With HSE06 hybrid DFT, we obtain for a Na–Ag defect pair (Na_Zn–Ag_Zn) in wurtzite ZnO in P6₃mc, hexagonal (lowest-energy configuration for each charge state) (remark: it may have changed its form; not checked against measurements) an ε(0/-1) − E_VBM at +2% biaxial (001) strain of 0.686 eV.